At the DFT-PBE level, Y3Sc2AlN6 (P3m1) shows a ρ of 5.132 g/cm³, a mean nearest-neighbour distance of 2.306 Å, an a-axis lattice constant of 3.301 Å, a unit-cell parameter c of 16.03 Å and a mean distance between the aluminum site and the 6 closest atoms of 2.209 Å. At the PET-MAD-S 1.6 (machine-learned potential) level, Ti2SiGeO8 (Immm, #71) (+1% isotropic strain within the (001) plane) shows an E_strain of 4.213 meV/atom and a half-trace of the in-plane stress tensor (compression negative) of 6.921 GPa.